We ran optB88-vdW on rev-vdW-DF2 geometries on an ordered monolayer of the phosphonic acid C8H19O3P (R-PO(OH)2 → RPO3* + H2, R = octyl) on clean Cu(111) single-crystal surface (5.21 molecules per nm², 2 per cell) (remark: not checked against measurements; includes a rearrangement of the surface) and found that its ΔE_rxn per molecule (vs uncoated surface + gas, negative if favourable) is -1.51 eV.
We ran rev-vdW-DF2 on SiH3SiH(ads) → SiH3(ads) + SiH(ads) on mixed-terminated (Ni/Si) NiSi(111) (remark: not checked against measurements) and found that its ΔE of reaction with adsorbates at infinite separation is -1.04 eV.
We ran PBE0-D3(BJ)//ωB97X-D3(BJ) on the gas-phase reaction e + (MgF2)2 → MgF2⁺ + MgF2 + 2e (dissociative ionisation) (remark: not checked against measurements) and found that its Eth (thermochemical, 0 K) is 14.97 eV.
When Ca2Pd2Cd (#71) (r2SCAN structure, axes a < b < c) is calculated with r2SCAN + Boltzmann transport with a constant mean free path (remark: this method missed its lab check; the bands' parts of the mean Hall coefficient nearly cancel, so unequal scattering could change even its sign), the apparent carrier conc. n_Hall at 295 K (from magnitude of avg. RH) is 17.6 ×10²² cm⁻³ and the Hall mobility at 295 K normalized to a 1 nm mean free path is 0.252 cm²/Vs.